DFT results

- C6H5IN2 (space group P-1): r2SCAN+D4 (remark: doubtful) orientationally averaged effective hole mass (harmonic average) 3.687 mₑ
- Cs2CdPbO4 (space group P1): r²SCAN (remark: doubtful) orientationally averaged effective hole mass (harmonic average) 3.000 mₑ
- ordered Cs0.5Na0.5Br (space group P4/nmm): PBEsol+D3(BJ) orientationally averaged effective hole mass (harmonic average) 1.132 mₑ
- Ag2HfWO6 (space group Fm-3m): GGA-PBEsol orientationally averaged effective hole mass (harmonic average) 1.785 mₑ
- CaP2O4 (space group I4/mmm): GGA-PBEsol orientationally averaged effective hole mass (harmonic average) 0.527 mₑ
- CdZn5Se2Te4 (space group P3m1), constrained to the MgZn5Se2Te4 lattice: SCAN orientationally averaged effective hole mass (harmonic average) 0.308 mₑ
- Na4HgP2 (space group R-3m), uniaxial [0001] strain of +0.75%: GGA-PBEsol orientationally averaged effective hole mass (harmonic average) 0.729 mₑ, energy relative to the unstrained structure 0.198 meV atom⁻¹, applied uniaxial stress (σ > 0 for tension) 0.464 GPa
- Lu2Cu2SrPbS6 (space group Amm2): r2SCAN+rVV10 orientationally averaged effective hole mass (harmonic average) 1.198 mₑ
- Ba2AgSbO6 (space group I4/m): r²SCAN (remark: doubtful: two programs disagree under PBEsol) orientationally averaged effective hole mass (harmonic average) 1.993 mₑ
- C7H10Se5 (space group P1): r2SCAN+rVV10 (remark: doubtful) orientationally averaged effective hole mass (harmonic average) 2.054 mₑ
- CaSn2Te3 (space group P-3m1), -1% biaxial strain parallel to (0001): DFT-LDA orientationally averaged effective hole mass (harmonic average) 0.096 mₑ, energy relative to the unstrained structure 1.303 meV atom⁻¹, average in-plane normal stress (+ tensile, − compressive) -0.680 GPa
- ordered GaSe0.75S0.25 (space group P6_3mc), at 1.5 gigapascals: rev-vdW-DF2 orientationally averaged effective hole mass (harmonic average) 0.217 mₑ